First-principles data

InGaZnO4 (amorphous, quench rate = 3 K/ps), H atom (neighbours Ga at 1.58 Å (which has 4 O), Zn at 2.01 Å (4 O); nearest O at 2.41 and 2.49 Å) at interstitial H (charge -1; as H on metal; nearest metals Ga at 1.6 Å, Zn at 2.0 Å, Zn at 2.4 Å, Ga at 3.1 Å and Zn at 3.1 Å); r²SCAN (remark: such values missed their lab check, which had only other elements; a learned potential made the glass; usually not the lowest form at this charge); ²H quadrupole coupling C_Q (eQV_zz/h) 0.078 MHz; η_Q 0.12